crystal  symmetry  system  functional  remark  surface energy per unit area [J m-2]
Sc3Ir2Sn (101) surface  P4/mmm, no. 123  9.0 Å film  LDA  doubtful: it includes the strain energy of another functional's geometry  1.85
Li2SrSnSe4  I-42m  (100) surface, 10.5 Å film  PBEsol  -  0.37
Li3AcBi2 (11-20) surface  P-3m1, no. 164  7.1 Å film  r2SCAN  -  0.71
Y4CS3 (100) surface  I4/mmm, no. 139  8.1 Å film  PBEsol  -  0.71
Ti3Cu2Al4 (001) surface  C2/m, no. 12  6.8 Å film  r2SCAN  -  1.81
rock-salt silver fluoride (001) surface  Fm-3m, no. 225  7.3 Å film  PET-MAD-S 1.6 (machine-learned potential)  -  0.39
Hf2CrN3 (010) surface  Immm, no. 71  8.9 Å film  HSE12s  doubtful: it includes the strain energy of another functional's geometry  1.23
CrRh2  I4/mmm  (110) surface, 9.4 Å film  vdW-DF-C09  doubtful: it includes the strain energy of another functional's geometry  3.17
MnCu2Ga (110) surface  Fm-3m, no. 225  6.2 Å film  SevenNet-0 (machine-learned potential)  -  1.10
Mg8Bi (100) surface  I4/mmm, no. 139  4.9 Å film  WC  doubtful: it includes the strain energy of another functional's geometry  0.88
CoNiZnGe (110) surface  F-43m, no. 216  8.1 Å film  r2SCAN+rVV10  -  1.60
Ca2Pd3 (100) surface  P4/mbm, no. 127  10.5 Å film  r2SCAN  -  1.03
LaSO  Cmce  (110) surface, 5.4 Å film  PBEsol  -  0.96
SrMgAu5 (100) surface  I-4m2, no. 119  10.7 Å film  r2SCAN  -  0.98
Zn3S2Te  P63mc  (10-10) surface, 10.3 Å film  r2SCAN  -  0.58
La3Zn2 (001) surface  I4/mmm, no. 139  9.5 Å film  PBEsol  -  0.76